Sr$_2$Ge$_3$Se$_8$ (C2/m), at 4 GPa by HSE06 -> theoretical VBM–CBM gap 0.43 eV
Pd$_{10}$InHgSe$_2$ (I4/mmm) by r2SCAN -> theoretical VBM–CBM gap 0.00 eV
B$_7$N$_5$P$_2$ (R3m), +1.5% biaxial strain in the (11-20) plane by BEEF-vdW -> theoretical VBM–CBM gap 0.00 eV
ordered Ba$_{0.25}$Sr$_{0.75}$O$_2$ (Pmm2), +3.38% shear strain between [001] and [100] by GW (G0W0@PBEsol) -> theoretical VBM–CBM gap 4.78 eV
RuCo$_2$CuNiAl$_5$ (Amm2) by SOGGA -> theoretical VBM–CBM gap 0.00 eV
epsilon-FeSi, +3% uniaxial strain along [110] by M06-SX -> theoretical VBM–CBM gap 2.03 eV [experiment: unstrained FeSi (P213): band gap = 0.04 eV (approximate value, correlation-induced gap)]
HgPtF6 (R-3, No. 148), using the NiHgF6 cell parameters by PBE0 -> theoretical VBM–CBM gap 4.67 eV
K$_2$LiGaF$_6$ (Fm$\bar{3}$m), at 2.5 GPa by r2SCAN -> theoretical VBM–CBM gap 7.72 eV
layered perovskite Sr2RuO4 (I4/mmm) by OFR2 -> theoretical VBM–CBM gap 0.00 eV
A15 Ta$_3$Sn, at 8 GPa by HSE06 -> theoretical VBM–CBM gap 0.00 eV [experiment: Ta3Sn (A15, Pm-3n) at ambient pressure: band gap = 0 eV (a metal, no gap)]
AlIn2Se3 (P1) by evGW0@r²SCAN -> theoretical VBM–CBM gap 2.20 eV
LuScO$_3$ (R3m), on the lattice of GaScO3 by B3LYP -> theoretical VBM–CBM gap 5.07 eV
ordered Zr$_{0.2}$Ti$_{0.8}$Se$_2$ (P$\bar{3}$m1), at 4 GPa by r²SCAN+rVV10 -> theoretical VBM–CBM gap 0.00 eV
BaMg$_2$Si$_2$O$_7$ (C2/c), -2% uniaxial strain along [100] by GW (G0W0@r²SCAN) -> theoretical VBM–CBM gap 7.37 eV
ordered ZnSe$_{0.8}$Te$_{0.2}$ (R3m) by AM05 -> theoretical VBM–CBM gap 0.63 eV
ScTa$_5$ (P$\bar{6}$2m), at 1 GPa by r2SCAN -> theoretical VBM–CBM gap 0.00 eV
CuBi$_2$S$_3$F (P2$_1$/m) by LDA (VWN) -> theoretical VBM–CBM gap 0.00 eV
CO$_2$-III (Cmce), +2.25% biaxial strain in the (010) plane by HSE06+D3 -> theoretical VBM–CBM gap 8.33 eV
PtFePdNi (P2/m) by r2SCAN -> theoretical VBM–CBM gap 0.00 eV
Hf3Ti3Ir2 (R32) by PBEsol -> theoretical VBM–CBM gap 0.00 eV
ordered Mo$_{1.5}$W$_{1.5}$Si (R32), -1% biaxial strain in the (0001) plane by LAK -> theoretical VBM–CBM gap 0.00 eV
TlSe-type InGaSe2 (I4/mcm), started as I4/mcm by r2SCAN -> theoretical VBM–CBM gap 0.00 eV
GeZrO3 (P4mm) by HLE17 -> theoretical VBM–CBM gap 2.28 eV
Ti$_4$Mo$_3$ (Cm), at 15 GPa by HSE06 -> theoretical VBM–CBM gap 0.00 eV